DFT results

formula; space group; case; theory; remark; result; experiment
Al4TaNb3Te16; -; atomically thin sheet; PBE; -; work function 4.77 eV; -
tetragonal Ti2CN; P4/mmm; V_Ti^{×} (next to 4 C and 2 N), 32 atoms per supercell, pure elements as reference; PBEsol; -; formation energy 6.84 eV; -
monoclinic ordered MoTe1.5S0.5; Cm; atomically thin sheet, 1 monolayer; rev-vdW-DF2; doubtful; electron affinity 4.32 eV; -
γ-Ge3N4; Fd-3m; O substituting for N, 1 in 16; MACE-MPA-0 (machine-learned potential); -; substitution energy -1.88 eV; -
monoclinic ordered Ga0.5Al0.5N; Pm; O_N (site 6 of 6), site fraction 1/12; PBEsol; -; substitution energy -1.11 eV; -
monoclinic Sb2SeTe2; Cm; atomically thin sheet, N = 2 layers; LDA; doubtful; ionization potential 5.29 eV; -
anatase-type tin dioxide; -; (110) face, 7.1 Å thick layer; r2SCAN; -; electron affinity 5.04 eV; SnO2 (P42/mnm): electron affinity 4.3 eV
monoclinic BaSrC4N4S4; C2; -; LDA; doubtful: it includes the strain energy of another functional's geometry; formation energy -0.54 eV per atom; -